Calculated properties

CdCsP in P6₃/mmc / vdW-DF3-opt1 (remark: doubtful: the gap is so narrow that the bands may be inverted) / hole eff. mass (directional harmonic avg.) 0.066 mₑ